Computed values

1. β-Si3N4, substitutional B on the Si site, charge 0, Cs symmetry, local vibrational mode: the 2nd highest of 2, in a phonon gap: r²SCAN fraction of the mode's kinetic energy localized on the defect's B atom 0.27, fraction of the mode's kinetic energy on an N atom 1.59 Å from the defect's B (larger fraction of 2 such atoms) 0.23, KE(N)/KE(mode) for N at 1.59 Å from defect B (lower ratio of 2 such atoms) 0.20, vibration angle of the defect's B atom with respect to the c-axis 1 °
2. Cl-Si(100)(2×1) with one Si-Cl bond on each dimer atom, one impact of a neutral 25 eV Ar atom, incident along the normal, aimed at a point 0.1 Å from the middle of the widest gap between the top atoms, on a line that passes 1.90 Å from Si 1.2 Å below the top and 0.15 Å from Si 2.5 Å below the top, slab at 0 K: r2SCAN molecular dynamics (remark: the slab is thin for this impact; one trajectory, not a mean) final kinetic energy of the remaining atoms after 568 fs 2.62 eV, increase in potential energy at the end of the 568 fs run 10.75 eV, energy dissipated by the damping representing the surrounding solid by the end of the 568 fs run 11.68 eV
3. aqueous cleavage of the Si-O bond of Si(CH=CH2)(OH)2-OSiH3 (a cluster model of a low-k film or a silane's monolayer) by water, 3 further explicit waters, in pure water, associative path: ωB97M-V/C-PCM//B3LYP-D4 (remark: this method missed its lab check) ΔG‡(25 °C, largest rise from reactants or any earlier minimum) 105.0 kJ mol⁻¹, log10 of the pseudo-first-order Eyring rate constant per bond in s⁻¹ at 25 °C in pure water -5.6
4. GaN (wurtzite), (0001) film at -3% biaxial strain, lowest unconstrained path found for polarization reversal in 48 formula units: HSE06 on r2SCAN+rVV10 geometries computed electronic band gap (at the transition state) 3.4 eV
5. InGaZnO4 (space group P2/m, no. 10), substitutional Cr on the Ga site, Ga and Zn ordered in rows, charge +2, spin 1/2, about Cs symmetry: r2SCAN on HSE06 geometries combined contribution of all chromium atoms to the net spin magnetisation 1.00 electrons, combined contribution of all gallium atoms to the net spin magnetisation 0.00 electrons, combined contribution of all indium atoms to the net spin magnetisation 0.01 electrons, combined contribution of all oxygen atoms to the net spin magnetisation -0.01 electrons, combined contribution of all zinc atoms to the net spin magnetisation 0.00 electrons
6. the Si adatom on Lu-terminated CrB-type LuSi(010), ideal cut, lowest-energy termination: r²SCAN (remark: this method missed its lab check on pure metals' adatoms; this ideal face wouldn't be stable in equilibrium) energy barrier to migration parallel to [001] 1.29 eV, barrier height for migration crosswise to [001] 2.19 eV
7. gas-phase dissociative electron attachment e⁻ + Me2CO → CH3CO⁻ + CH3, parent molecule: acetone: r2SCAN-D4//ωB97X-D3(BJ) (remark: not checked against measurements) thermochemical reaction threshold ΔE(0 K) 3.03 eV
8. monoclinic HfO2 (space group P21/c, no. 14), complex formed by substitutional Si on the Hf site and substitutional Lu on the Hf site, charge -1, C1 symmetry, atom: the defect's Si, with 4 O as neighbours: r²SCAN on-site force constant along the stiffest axis (all other atoms fixed) 40.5 eV/Å², on-site force constant along the intermediate principal axis (all other atoms fixed) 37.3 eV/Å², smallest eigenvalue of the on-site force-constant matrix with all other atoms held fixed 29.0 eV/Å²